Computed values

| Crystal | Case | Theory | Remark | Result |
|---|---|---|---|---|
| elementary step CHCO* → CHC* + O* on O-covered Ru(0001) with 11.8 preadsorbed O atoms per nm² | simulation cell of 1.02 nm² in the surface plane | rev-vdW-DF2 | this method missed its lab check on clean surfaces' barriers | reverse reaction barrier with respect to separately adsorbed products 1.73 eV; TS energy shift, covered minus clean surface, gas-referenced 2.59 eV |
| Langmuir–Hinshelwood step BH₃* + F* → BH₂* + HF* on the (110) surface of Mo precovered with 7.1 F per nm² | simulation cell of 1.12 nm² in the surface plane | r²SCAN+rVV10//rev-vdW-DF2 | the same calculation in rev-vdW-DF2 missed its lab check on clean surfaces' barriers; the layer rearranges into a higher form than its reference, and a lower one may exist; an adsorbed state may be short-lived | reverse reaction barrier with respect to separately adsorbed products 0.68 eV |
| reaction Si2H6* → 2 SiH3* on Si-terminated C54-TiSi2(111) precovered with 4.4 CH3CH(CH3)O per nm² | simulation cell of 1.36 nm² in the surface plane | rev-vdW-DF2 | this method missed its lab check on clean surfaces' barriers; the surface itself rearranges; an adsorbed state may be short-lived; the layer has a lower arrangement that the search missed; counts from the reactant's rearranged layer; the top may be too high, as its layer is in a higher form than the reactant's; the search may have missed a lower arrangement of the layer; only an estimate, as no saddle converged | reverse reaction barrier with respect to separately adsorbed products 0.54 eV |
| CH₃CH₂OH* → CH₃CHOH* + H* on Rh(111) precovered with 9.9 CO/nm² | simulation cell of 1.01 nm² in the surface plane | optB88-vdW//rev-vdW-DF2 | the same calculation in rev-vdW-DF2 missed its lab check on clean surfaces' barriers; includes a transfer of charge that depends on the cell, and is probably overstated; the barrier may be too high, as the path starts above the reactants' lowest state; the barrier may be too low, as DFT didn't follow the whole path | reverse reaction barrier with respect to separately adsorbed products 0.56 eV |